Computed values

Q: What does r2SCAN+rVV10 give for monoclinic RbC3O3 (C2/m, no. 12)?
A: The bulk elastic modulus is 31 GPa.

Task: estimate the DFT (r2SCAN) result for hexagonal Ba2NiSi3 (P-62m, no. 189).
Answer: 300 K resistivity of 8-nm-wide square nanowires from r2SCAN, corrected for spin-orbit interaction where applicable 23.7 uOhm cm, r2SCAN Drude scattering time τ of electrons at room temperature, including any SOC correction 12.6 fs, phonon-limited resistivity at 77 K from the Ziman formula (r2SCAN, including any spin-orbit correction) 9.02 uOhm cm, plasma frequency (r2SCAN, with any SOC correction) 2.71 eV, (1/ρ)(dρ/dT) of the phonon-limited resistivity at room temperature in r2SCAN with any SOC correction 0.368 % per K and ρ_max/ρ_min over crystal directions 11.38